- MoSeTe (#11), freestanding sheet, 2 layers: PBE+D3(BJ) mean distance to the nearest neighbour 2.615 Å, height between the outermost atoms 10.70 Å, mean spacing of the layers 6.757 Å
- quartz (SiO₂) (#154), (0001) surface plane, 7.3 Å film: DFT (PBEsol) mean distance to the nearest neighbour 1.587 Å, distance between the film's outermost nuclei 6.449 Å, shortest distance between two atoms 1.520 Å
- FeNi₂(001) surface (#139), 15.9 Å film: DFT (PBE) mean distance to the nearest neighbour 2.484 Å, distance between the film's outermost nuclei 14.01 Å, shortest distance between two atoms 2.456 Å
- W₂MoSi₆(001) surface (#21), 19.9 Å film: DFT (PBE) mean distance to the nearest neighbour 2.526 Å, distance between the film's outermost nuclei 17.81 Å, shortest distance between two atoms 2.439 Å
- 2H-VS2 (P63/mmc), sheet, 4 layers: PBE+D3(BJ) mean distance to the nearest neighbour 2.347 Å, height between the outermost atoms 20.54 Å, mean spacing of the layers 5.848 Å
- Y₂Al₃As₂(001) surface (#12), 14.0 Å film: DFT (PBEsol) mean distance to the nearest neighbour 2.728 Å, distance between the film's outermost nuclei 12.16 Å, shortest distance between two atoms 2.597 Å
- AgAl3 (R-3m), (010) surface, 7.2 Å film: DFT (PBEsol) mean distance to the nearest neighbour 2.748 Å, distance between the film's outermost nuclei 5.689 Å, shortest distance between two atoms 2.727 Å
- Ti3WCN (Imm2), (010) surface, 8.6 Å film: DFT (PBE) mean distance to the nearest neighbour 2.055 Å, distance between the film's outermost nuclei 6.688 Å, shortest distance between two atoms 2.005 Å